Calculated properties

(0001)-oriented CsCu3O2 surface (P-3m1, #164) | DFT (r2SCAN) | IP 2.1 eV
(100)-oriented KVO2(TeO4)·H2O surface (P21/c, #14) | DFT (r2SCAN) | IP 6.4 eV
(011)-oriented YMoN2 surface (P-1, #2) | DFT (r2SCAN) | IP 2.4 eV
(100)-oriented rutile germanium dioxide surface (P42/mnm, #136) | r2SCAN+rVV10 | IP 8.7 eV
(010)-oriented CdBeS2 surface (Pna21, #33) | DFT (r2SCAN) | IP 6.5 eV
MgHg3Se4 (P-43m), (100) surface | DFT (r2SCAN) | IP 5.8 eV
(010)-oriented Ag2MgSiS4 surface (Pc, #7) | r2SCAN+rVV10 | IP 6.1 eV
(112)-oriented GaAlP2 surface (P-4m2, #115) | r2SCAN+rVV10 | IP 5.8 eV
(100)-oriented RhAsS surface (P213, #198) | r2SCAN+rVV10 | IP 5.2 eV
(010)-oriented Mg3CdSe4 surface (Pmn21, #31) | r2SCAN+rVV10 | IP 6.5 eV
(10-2)-oriented Rb2Sb4S7 surface (P21/c, #14) | r2SCAN+rVV10 | IP 4.5 eV
BeGa2Te4 (I-4), (100) surface | DFT (r2SCAN) | IP 5.4 eV
(112)-oriented bismuth nickelate surface (P-1, #2) | r2SCAN+U | IP 6.2 eV
(01-15)-oriented silver antimony telluride surface (R-3m, #166) | DFT (r2SCAN) | IP 4.6 eV
Tb3GaO6 (Cmc21), (110) surface | DFT (r2SCAN) (remark: 4f levels left out) | IP 5.5 eV
(111)-oriented Lu4Hf3O12 surface (P-1, #2) | DFT (r2SCAN) | IP 6.4 eV
(111)-oriented LuInO3 surface (Ibca, #73) | DFT (r2SCAN) | IP 6.1 eV
(101)-oriented Bi4Ta2O11 surface (P-1, #2) | DFT (r2SCAN) | IP 5.9 eV
InSe (I4/mmm), (110) surface | r2SCAN+rVV10 | IP 4.9 eV
K2CdO2 (Pbcn), (100) surface | DFT (r2SCAN) | IP 3.0 eV
ZrSnTe4 (Cmc21), (010) surface | DFT (r2SCAN) | IP 4.8 eV
(0001)-oriented Mg2Al2Se3S2 surface (P-3m1, #164) | r2SCAN+rVV10 | IP 5.1 eV
(100)-oriented Dy2(SeO4)3 surface (Pbcn, #60) | DFT (r2SCAN) (remark: 4f levels left out) | IP 7.8 eV
(111)-oriented MnTaO4 surface (P-1, #2) | DFT (r2SCAN) | IP 6.3 eV